Computed values

With HSE06, we obtain for VTiZrN4 [Cmc21] a density of states N(E) averaged over approximately EF ± 0.4 eV of 0.100 states/eV per atom. With mBEEF, we obtain for SnCdPb2Te4 [Cccm] (+0.8% strain applied along the [100] axis) a density of states N(E) averaged over approximately EF ± 0.4 eV of 0.094 states/eV per atom. With MVS, we obtain for AlHfZr4N6 [C2/m] ((001)-plane biaxial strain: +1%) a density of states N(E) averaged over approximately EF ± 0.4 eV of 0.251 states/eV per atom. Calculations on Mn4WTi [P-3m1] with GGA-PBEsol yield a density of states N(E) averaged over approximately EF ± 0.4 eV of 1.331 states/eV per atom, a VRH shear modulus G of 97.35 GPa, a Young's modulus E in the Hill approximation of 261.8 GPa, an elastic constant C11 of 415.3 GPa, an elastic constant C12 of 234.2 GPa and an elastic constant C13 of 195.5 GPa. With GGA-PBEsol, we obtain for AlZnMg2 [Pm] a density of states N(E) averaged over approximately EF ± 0.4 eV of 0.350 states/eV per atom.